Calculated properties

Crystal & Case & Functional & Remark & Result \\
\hline
gaseous Nb(O)H & name: hydridooxoniobium & G0W0@ωB97X-D3(BJ)//ωB97X-D3(BJ) & not checked against measurements & E$_B$ of occupied level 1 (numbered from the HOMO, degenerate levels grouped) 7.6 eV; E$_B$ of occupied level 2 (numbered from the HOMO, degenerate levels grouped) 8.0 eV; E$_B$ of occupied level 3 (numbered from the HOMO, degenerate levels grouped) 10.4 eV; E$_B$ of occupied level 4 (numbered from the HOMO, degenerate levels grouped) 10.6 eV; E$_B$ of occupied level 5 (numbered from the HOMO, degenerate levels grouped) 12.3 eV; E$_B$ of occupied level 6 (numbered from the HOMO, degenerate levels grouped) 12.4 eV \\
gaseous VBr3 & name: vanadium tribromide & G0W0@ωB97X-D3(BJ)//ωB97X-D3(BJ) & not checked against measurements & E$_B$ of occupied level 1 (numbered from the HOMO, degenerate levels grouped) 9.7 eV; E$_B$ of occupied level 2 (numbered from the HOMO, degenerate levels grouped) 10.3 eV; E$_B$ of occupied level 3 (numbered from the HOMO, degenerate levels grouped) 10.7 eV; E$_B$ of occupied level 4 (numbered from the HOMO, degenerate levels grouped) 11.3 eV; E$_B$ of occupied level 5 (numbered from the HOMO, degenerate levels grouped) 11.6 eV; E$_B$ of occupied level 6 (numbered from the HOMO, degenerate levels grouped) 11.7 eV \\
gaseous MoBr(CO) & name: bromo(carbonyl)molybdenum & G0W0@ωB97X-D3(BJ)//ωB97X-D3(BJ) & not checked against measurements & E$_B$ of occupied level 1 (numbered from the HOMO, degenerate levels grouped) 8.6 eV; E$_B$ of occupied level 2 (numbered from the HOMO, degenerate levels grouped) 8.8 eV; E$_B$ of occupied level 3 (numbered from the HOMO, degenerate levels grouped) 9.4 eV; E$_B$ of occupied level 4 (numbered from the HOMO, degenerate levels grouped) 10.1 eV; E$_B$ of occupied level 5 (numbered from the HOMO, degenerate levels grouped) 10.8 eV; E$_B$ of occupied level 6 (numbered from the HOMO, degenerate levels grouped) 10.9 eV \\
gaseous Zn(NiPr2) & name: (diisopropylamido)zinc & G0W0@ωB97X-D3(BJ)//ωB97X-D3(BJ) & not checked against measurements & E$_B$ of occupied level 1 (numbered from the HOMO, degenerate levels grouped) 7.5 eV; E$_B$ of occupied level 2 (numbered from the HOMO, degenerate levels grouped) 7.6 eV; E$_B$ of occupied level 3 (numbered from the HOMO, degenerate levels grouped) 10.6 eV; E$_B$ of occupied level 4 (numbered from the HOMO, degenerate levels grouped) 11.1 eV; E$_B$ of occupied level 5 (numbered from the HOMO, degenerate levels grouped) 11.7 eV; E$_B$ of occupied level 6 (numbered from the HOMO, degenerate levels grouped) 12.0 eV \\
gaseous MoCp2Cl & name: chlorobis(cyclopentadienyl)molybdenum & G0W0@ωB97X-D3(BJ)//ωB97X-D3(BJ) & not checked against measurements & E$_B$ of occupied level 1 (numbered from the HOMO, degenerate levels grouped) 6.4 eV; E$_B$ of occupied level 2 (numbered from the HOMO, degenerate levels grouped) 6.7 eV; E$_B$ of occupied level 3 (numbered from the HOMO, degenerate levels grouped) 8.8 eV; E$_B$ of occupied level 4 (numbered from the HOMO, degenerate levels grouped) 9.4 eV; E$_B$ of occupied level 5 (numbered from the HOMO, degenerate levels grouped) 9.9 eV; E$_B$ of occupied level 6 (numbered from the HOMO, degenerate levels grouped) 9.9 eV \\
gaseous La(OAc)3 & name: tris(acetato)lanthanum & G0W0@ωB97X-D3(BJ)//ωB97X-D3(BJ) & not checked against measurements & E$_B$ of occupied level 1 (numbered from the HOMO, degenerate levels grouped) 10.7 eV; E$_B$ of occupied level 2 (numbered from the HOMO, degenerate levels grouped) 11.1 eV; E$_B$ of occupied level 3 (numbered from the HOMO, degenerate levels grouped) 11.4 eV; E$_B$ of occupied level 4 (numbered from the HOMO, degenerate levels grouped) 13.8 eV; E$_B$ of occupied level 5 (numbered from the HOMO, degenerate levels grouped) 14.5 eV; E$_B$ of occupied level 6 (numbered from the HOMO, degenerate levels grouped) 15.9 eV \\
gaseous Si(NH2)3 & name: triamidosilicon & G0W0@ωB97X-D3(BJ)//ωB97X-D3(BJ) & not checked against measurements & E$_B$ of occupied level 1 (numbered from the HOMO, degenerate levels grouped) 7.0 eV; E$_B$ of occupied level 2 (numbered from the HOMO, degenerate levels grouped) 10.0 eV; E$_B$ of occupied level 3 (numbered from the HOMO, degenerate levels grouped) 10.3 eV; E$_B$ of occupied level 4 (numbered from the HOMO, degenerate levels grouped) 10.4 eV; E$_B$ of occupied level 5 (numbered from the HOMO, degenerate levels grouped) 11.1 eV; E$_B$ of occupied level 6 (numbered from the HOMO, degenerate levels grouped) 14.0 eV \\
gaseous As(NMe2)3 & name: tris(dimethylamino)arsine & G0W0@ωB97X-D3(BJ)//ωB97X-D3(BJ) & - & E$_B$ of occupied level 1 (numbered from the HOMO, degenerate levels grouped) 7.9 eV; E$_B$ of occupied level 2 (numbered from the HOMO, degenerate levels grouped) 8.0 eV; E$_B$ of occupied level 3 (numbered from the HOMO, degenerate levels grouped) 9.0 eV; E$_B$ of occupied level 4 (numbered from the HOMO, degenerate levels grouped) 10.2 eV; E$_B$ of occupied level 5 (numbered from the HOMO, degenerate levels grouped) 11.6 eV; E$_B$ of occupied level 6 (numbered from the HOMO, degenerate levels grouped) 12.2 eV \\
gaseous SnMe3(Me-amd) & name: (N,N'-dimethylacetamidinato)trimethyltin & G0W0@ωB97X-D3(BJ)//ωB97X-D3(BJ) & - & E$_B$ of occupied level 1 (numbered from the HOMO, degenerate levels grouped) 7.8 eV \\
gaseous TiCl4(AsH3) & name: (arsine)tetrachlorotitanium & G0W0@ωB97X-D3(BJ)//ωB97X-D3(BJ) & not checked against measurements & E$_B$ of occupied level 1 (numbered from the HOMO, degenerate levels grouped) 10.2 eV; E$_B$ of occupied level 2 (numbered from the HOMO, degenerate levels grouped) 11.2 eV; E$_B$ of occupied level 3 (numbered from the HOMO, degenerate levels grouped) 11.6 eV; E$_B$ of occupied level 4 (numbered from the HOMO, degenerate levels grouped) 12.4 eV; E$_B$ of occupied level 5 (numbered from the HOMO, degenerate levels grouped) 12.8 eV; E$_B$ of occupied level 6 (numbered from the HOMO, degenerate levels grouped) 13.1 eV \\
gaseous InFBr & name: bromofluoroindium & G0W0@ωB97X-D3(BJ)//ωB97X-D3(BJ) & not checked against measurements & E$_B$ of occupied level 1 (numbered from the HOMO, degenerate levels grouped) 9.4 eV; E$_B$ of occupied level 2 (numbered from the HOMO, degenerate levels grouped) 11.0 eV; E$_B$ of occupied level 3 (numbered from the HOMO, degenerate levels grouped) 12.2 eV; E$_B$ of occupied level 4 (numbered from the HOMO, degenerate levels grouped) 13.0 eV; E$_B$ of occupied level 5 (numbered from the HOMO, degenerate levels grouped) 13.5 eV; E$_B$ of occupied level 6 (numbered from the HOMO, degenerate levels grouped) 13.6 eV \\
gaseous MoCl5(NHMe) & name: pentachloro(methylamido)molybdenum & G0W0@ωB97X-D3(BJ)//ωB97X-D3(BJ) & not checked against measurements & E$_B$ of occupied level 1 (numbered from the HOMO, degenerate levels grouped) 10.3 eV; E$_B$ of occupied level 2 (numbered from the HOMO, degenerate levels grouped) 10.7 eV; E$_B$ of occupied level 3 (numbered from the HOMO, degenerate levels grouped) 10.7 eV; E$_B$ of occupied level 4 (numbered from the HOMO, degenerate levels grouped) 11.1 eV; E$_B$ of occupied level 5 (numbered from the HOMO, degenerate levels grouped) 11.3 eV; E$_B$ of occupied level 6 (numbered from the HOMO, degenerate levels grouped) 11.7 eV \\